With DFT-PBE, we obtain for monoclinic HgCd<sub>5</sub>S<sub>3</sub>Te<sub>3</sub> (space group Pm, no. 6) a mean distance from Te to its 4 nearest neighbours of 2.842 Å. With DFT-PBEsol, we obtain for monoclinic Zn<sub>5</sub>CdS<sub>4</sub>Te<sub>2</sub> (space group Cm, no. 8) a mean distance from Te to its 4 nearest neighbours of 2.644 Å. With DFT-PBE, we obtain for monoclinic Ag<sub>2</sub>As<sub>2</sub>S<sub>3</sub>Te<sub>3</sub> (space group Cm, no. 8) a mean distance from Te to its 4 nearest neighbours of 2.839 Å. With DFT-PBE, we obtain for rhombohedral ordered PdTe<sub>0.75</sub>S<sub>1.25</sub> (space group R3, no. 146) (remark: doubtful) a mean distance from Te to its 4 nearest neighbours of 2.643 Å.